| crystal | functional | Rh-H bond length in the transition state (breaking bond) [Å] | magnitude of the imaginary frequency at the transition state in the rigid-slab approximation [cm⁻¹] | net adsorbate charge at the transition state from Bader analysis [e] | zero-point energy correction to the forward activation energy [eV] |
|---|---|---|---|---|---|
| the reaction RhH(CO)2* → Rh(CO)2* + H* on Al/Rh-terminated RhAl(110) | rev-vdW-DF2 | 2.23 | 416 | -1.16 | -0.06 |